Computed values

Task: estimate the MACE-MPA-0 (machine-learned potential) result for Bi substituting for Sn (6-fold site) in Co3Sn2S2 (R-3m) (1 in 8).
Answer: ΔE_sub 0.54 eV